First-principles data

formula & symmetry & system & expt. & functional & remark & result \\
\hline
half-Heusler NbCoSb & F-43m & - & - & vdW-DF2 & without LO-TO splitting & top zone-centre optical mode 199 1/cm \\
cubic AgAu$_2$Sn & F-43m & - & - & RPBE & - & lowest ω$_{opt}$(Γ) (< 0 if imaginary) 80.24 1/cm \\
trigonal HgAgBrI & P3m1 & - & - & PBE+D3(BJ) & - & V/N 29.6 Å³/atom \\
rhombohedral TlLuS$_2$ & R-3m & ε_[0001] = +2%, uniaxial & - & MACE-MPA-0 (machine-learned potential) & - & E(ε) − E(0) 2.176 meV/atom; axial stress under uniaxial loading (tensile positive) 1.350 GPa \\
Al$_2$SeS & - & atomically thin sheet, in-plane ε$_{xx}$ = ε$_{yy}$ = +6% & - & PBEsol & - & electron band mass 0.35 mₑ \\
ilmenite-type MnNiO$_3$ & - & under uniaxial strain of +4.5% in the [1-100] direction, other dimensions fixed & unstrained MnNiO3 (R-3): ordered moment = 2.2 μB (for Mn, neutron diffraction) & r2SCAN & not the ground state & largest local magnetic moment (spin contribution) 3.074 μ_B \\
tetragonal ThRu$_2$Ge$_2$ & I4/mmm & - & - & r2SCAN & - & single-crystal elastic constant C33 252.1 GPa; single-crystal elastic constant C44 76.58 GPa; polycrystalline Poisson's ratio ν (Hill average) 0.294; longitudinal wave speed c$_L$ in a polycrystal 5.025 km/s; shear sound speed (polycrystalline) 2.713 km/s; θ$_D$^el 342.6 K \\
Ca2CoAg & P4/mmm & - & - & PBEsol & - & V/N 21.3 Å³/atom \\
tetragonal LaNi$_2$SnPb & I4mm & - & - & LDA & doubtful: it includes the strain energy of another functional's geometry & E$_f$ -0.37 eV per atom \\
orthorhombic Pb$_2$SnTiO$_6$ & Pmm2 & - & - & MACE-MPA-0 (machine-learned potential) & without LO-TO splitting & top zone-centre optical mode 681 1/cm \\
ThTc2Si2 & I4/mmm & -1.6% biaxial strain in the (001) plane & - & SevenNet-l3i5 (machine-learned potential) & - & E(ε) − E(0) 4.517 meV/atom; average in-plane stress (tensile positive) -2.489 GPa \\
hexagonal tungsten disulfide & P6$_3$/mmc & - & - & PBE+D3(BJ) & - & lowest ω$_{opt}$(Γ) (< 0 if imaginary) 30.16 1/cm \\